(011) K2CuNbS4 surface (space group Fddd, #70), K termination above S / r2SCAN+rVV10 / surface relaxation Δz of the outer K atoms (relative to the slab center, outward positive) -0.24 Å
tetragonal perovskite SrSnO3, N on the O site (NO), site 4a: 0 0 0.25 / r2SCAN with HSE06 band edges / zero-phonon line energy E_ZPL for capture of a hole by the defect with charge -1 2.32 eV / relaxation energy E_rel (hole capture, initial charge -1) 1.04 eV / average phonon energy for hole capture in charge state -1 46 meV / Huang–Rhys factor S (lower bound, hole capture, q = -1) 22.3 / classical activation barrier to radiationless hole capture at a centre of charge -1 0.40 eV / Eem (radiative h⁺ capture, initial charge -1) 1.28 eV